formula, space group, functional, remark, enthalpy of formation [eV per atom], experiment
Zr5Cr, P4/mmm, PET-OMat-S (machine-learned potential), -, 0.10, -
HgMgTe₂, Pmn2₁, PET-OMat-S (machine-learned potential), -, -0.51, -
Ag2In2Sb, P-3m1, RPA@r2SCAN, -, 0.10, -
Cs₄SiCN₄, C2/m, r²SCAN, -, -0.38, -
Rh₃Pt, Cmmm, OFR2, -, -0.01, -
CoRhMo₂, Pmmm, r²SCAN, -, 0.01, -
Hf₂N₂S, P-3m1, PET-MAD-S 1.6 (machine-learned potential), -, -2.03, -
ZnHg₂Sn₂S₅, I-4m2, MACE-MPA-0 (machine-learned potential), -, -0.26, -
ZnCd₅S₄Te₂, Cm, rev-vdW-DF2, -, -0.60, -
ZrMgSe₂, P6₃/mmc, revTPSS, doubtful: it includes the strain energy of another functional's geometry, -1.35, -
AuPdZr₄, I422, PET-OMAD-S (machine-learned potential), -, -0.43, -
CdTiMg₂, P4/mmm, r²SCAN, not the ground state, 0.01, -
PdCuY₂, Fm-3m, r²SCAN, -, -0.57, -
NaO₂Cl, C2/c, LDA, doubtful: it includes the strain energy of another functional's geometry, -0.93, formation enthalpy -303.7 kJ/mol (single crystal)
Ni₄TiMg, F-43m, r²SCAN, -, -0.29, -
Rb₄Se₃S, P3m1, HSE, -, -1.02, -